r2SCAN meta-GGA predicts that RbZr2O2N [P63/mmc] has a mean atomic volume of 14.1 A^3/atom.

r2SCAN meta-GGA predicts that MgHf₄N₅ (magnesium hafnium nitride) [No. 87] has a calculated density of 11.84 g/cc, a formation energy with respect to competing phases of 17 meV atom⁻¹, an E_coh per atom of 6.94 eV per atom and a DOS(E_F) of 0.19 per eV per atom.

r2SCAN, with faces that a learned potential relaxed and DFT didn't gives the Mg-V-Rh compound MgVRh₂ [No. 225] an E_form of a 5 nm particle from MLFF-relaxed slabs not re-relaxed in DFT of -0.221 eV per atom.

r2SCAN meta-GGA predicts that MgAl2O4 spinel [Fd-3m] has a calculated density of 3.58 g/cc and an E_coh per atom of 6.15 eV per atom. Experiment gives it a density of 3.6 g/cm³ (spinel, 296 K) and a cohesive energy of 6.101 eV per atom.

optB86b-vdW predicts that bismuthyl nitrate [No. 67] has a calculated density of 5.75 g/cc and a formation energy with respect to competing phases of 112 meV atom⁻¹. In experiments on BiO(NO3) (phase not stated), the density is 4.93 g/cm³ (298 K).

r2SCAN meta-GGA predicts that Co₆Ru₂Al₁₇Ge₃ (cobalt ruthenium aluminum germanide) [No. 38] has a calculated density of 5.25 g/cc, a formation energy with respect to competing phases of 59 meV atom⁻¹, an E_coh per atom of 4.45 eV per atom and a DOS(E_F) of 0.18 per eV per atom.

r2SCAN+U gives 6H-FeBaO₃ a calculated density of 6.24 g/cc, a formation energy with respect to competing phases of 21 meV atom⁻¹ and a DOS(E_F) of 0.21 per eV per atom. As measured, FeBaO3 (perovskite type) has a density of 6.303 g/cm³ (X-ray cell volume).

r2SCAN+D4 gives SbAsO₄ [No. 11] a calculated density of 4.88 g/cc and a formation energy with respect to competing phases of 26 meV atom⁻¹.

r2SCAN meta-GGA predicts that the (101) NbHfBC surface [No. 63] has a work function Φ of 3.86 eV.

r2SCAN+rVV10 predicts that the (001) surface of LiVO3·H2O [P1] has a surface formation energy of 0.26 J m-2.

HSE06 hybrid DFT gives Ra₂P₂S₆ [No. 2] a calculated minimum vertical gap between the valence and conduction bands of 3.86 eV.

r2SCAN+rVV10 gives germanium disulfide [No. 137] a calculated density of 3.42 g/cc, a formation energy with respect to competing phases of 26 meV atom⁻¹ and an E_coh per atom of 3.78 eV per atom. Experiment gives GeS2 (orthorhombic, Fdd2) a density of 3.01 g/cm³. Experiment gives GeS2 (phase not stated) a cohesive energy of 3.63 eV per atom (heats of formation).

r2SCAN+rVV10 predicts that a neutral Se vacancy in Na2HgSe2 [C2/m] (Se-rich) has a formation enthalpy of 1.75 eV.

HSE06 hybrid DFT gives TcZr₆ThPb₈O₂₄ [No. 146] a calculated E_gap of 3.20 eV.

G₀W₀@r2SCAN predicts that BaGeN₂ [No. 64] has a calculated QP gap at the G0W0 level of 3.70 eV.

r2SCAN meta-GGA gives BeAl₂C₂ (beryllium aluminum carbide) [No. 160] a mean atomic volume of 10.1 A^3/atom.

HSE06 hybrid DFT predicts that K₂NiTe₂ (potassium nickel telluride) [No. 71] has a calculated minimum vertical gap between the valence and conduction bands of 2.24 eV and a calculated band gap including spin-orbit coupling of 1.16 eV.

r2SCAN+rVV10 predicts that indium monosulfide [No. 8] (spin polarization neglected) has a formation energy from the elements of -0.65 eV per atom. As measured, InS (Pnnm) has a formation enthalpy of -0.6939 eV/atom (298 K).

r2SCAN meta-GGA gives cesium stannate [No. 63] a mean atomic volume of 21.4 A^3/atom.

r2SCAN meta-GGA gives K₂SrCu₄O₈ (potassium strontium copper oxide) [No. 71] a magnetization M of 0.00 Bohr magnetons per atom.

r2SCAN meta-GGA gives the (001) surface of TaNbSn [P4/nmm] a work function Φ of 4.43 eV.

PET-MAD, by classical dynamics at 300 K predicts that Ni₂BeSi (nickel beryllium silicide) [No. 225] (temperature: 1600) has a linear thermal expansion coefficient at 300 K from molecular dynamics with a universal interatomic potential of 15.7 ppm/°C.

HSE06 hybrid DFT predicts that CdZn₂S₃ (cadmium zinc sulfide) [No. 36] has a magnetization M of 0.00 Bohr magnetons per atom.

r2SCAN+rVV10 predicts that the La-Pt-In compound La₂Pt₂In [No. 127] has a calculated E_gap of 0.00 eV.